formula & space group & system & theory & result \\
\hline
trigonal LuF$_{3}$ & P-3c1 & V$_{F}$ (q = 0) (next to 9 F and 3 Lu), supercell size: 24 atoms & revPBE+D3(BJ) & total magnetization of the cell 1 μ_B; largest local magnetic moment (spin contribution) 0.259 μ_B \\
orthorhombic Ir$_{2}$Pd$_{3}$(001) slab & Immm & 6.8 Å thin film & PBEsol & mean nearest-neighbor separation 2.666 angstrom; vertical distance between the film's topmost and bottommost nuclei 5.292 angstrom; shortest interatomic distance 2.646 angstrom \\